{"compound": "NbRhSi", "space_group": "Pnma", "method": "DFT-r2SCAN", "reflectivity for light of wavelength 450 nm [%]": 53, "reflectivity for light of wavelength 550 nm [%]": 55, "reflectivity for light of wavelength 633 nm [%]": 58, "reflectivity for light of wavelength 650 nm [%]": 58}